PBEsol on rescaled r²SCAN geometries run on titanium disilicide (TiSi2) in Fddd, diffusion of interstitial phosphorus, ground state P on a Si site with the Si atom pushed out, axes a < b < c (remark: not checked against measurements; the lowest interstitial has a host atom off its site, which may take a high barrier to reach; in the undisturbed crystal it would dissolve less, bind to vacancies more strongly and perhaps move faster; an unconverged hop may be higher) finished: migration energy Em along [100] excluding zero-point energy = 0.39 eV, ZPE-corrected migration barrier in the [100] direction (ZPE from r2SCAN) = 0.39 eV